Computed values

## Ba4Sb2S (space group #139)
r2SCAN+SOC results
volume: 43.9 Å³ per atom

## Y3As2Bi (space group P-3m1), P3m1 order with 33% unlike pairs
LAK results
remark: doubtful: a label or description may not fit the structure that was computed
density of states within about 0.4 eV of the Fermi level: 0.155 states/eV per atom